Calculated properties

Within ωB97M-V//r2SCAN+rVV10, the ligand transfer F* + NbCl5 → Cl* + NbFCl4, which hands Cl to a top Si atom (originally bonded to 3 O and 1 F) on amorphous SiO2 with 4.1 F per nm² (1.45 nm² cell) (remark: r2SCAN+rVV10 missed its lab check on barriers; one patch of a glass that a learned potential made; the surface is metastable, as it has a lower form) is found to have a ΔE‡ relative to the adsorbed state of 1.31 eV, an ETS relative to the separated reactants of 0.57 eV, a transition-state energy relative to the adsorbed products of 0.78 eV and an effective barrier including desorption, defined as the largest rise from any state to a later state of 1.31 eV.